DFT results

S on Si's site with added H near the interface of SiO2 on Si0.75Ge0.25(001) strained to Si (3.9 Å into the Si0.75Ge0.25 from interface 1) was studied in r2SCAN (remark: one site in one model; one charge is only metastable; the same calculation in HSE06 missed its lab check), where its thermodynamic charge transition level ε(0/-1) referenced to the Si0.75Ge0.25 valence band maximum equals 0.76 eV.
Within HISS, a missing Si atom near the interface of pseudomorphic Si on Si0.75Ge0.25(001) (in Si0.75Ge0.25, 2.1 Å from interface 1, bonded to 4 Si atoms) (remark: one site in one model; a nearby site is lower; a lower state of another sort isn't counted; the same calculation in HSE06 missed its lab check) is found to have a thermodynamic charge transition level ε(+1/0) referenced to the Si0.75Ge0.25 valence band maximum of 0.33 eV, a thermodynamic charge transition level ε(0/-1) referenced to the Si0.75Ge0.25 valence band maximum of 0.62 eV and a thermodynamic charge transition level ε(-1/-2) referenced to the Si0.75Ge0.25 valence band maximum of 0.93 eV.
Within HSE06, interstitial H near the interface of HfO2/SiO2 on Si0.75Ge0.25(001) strained to Si (0.3 Å into the amorphous SiO2 from interface 4, the lower (001) face of Si0.75Ge0.25 against SiO2, bonded to 1 O at charge +1, bonded to 1 Si at charge -1) (remark: one site in one model; one charge is only metastable; its rebonding leaves an atom further out short of a bond; its depth differs with its charge; this method missed its lab check) is found to have a thermodynamic charge transition level ε(+1/0) referenced to the Si0.75Ge0.25 valence band maximum of 1.00 eV, a distance below the Si0.75Ge0.25 CBM of the Fermi level at which charge states +1 and 0 have equal formation energy of -0.09 eV, a +1/0 CTL referenced to the VBM of amorphous HfO2 of 4.50 eV, a separation between the amorphous HfO2 conduction-band edge and the +1/0 trap level, EC − Et of 1.05 eV, a +1/0 CTL referenced to the VBM of amorphous SiO2 of 5.08 eV and a separation between the amorphous SiO2 conduction-band edge and the +1/0 trap level, EC − Et of 2.40 eV.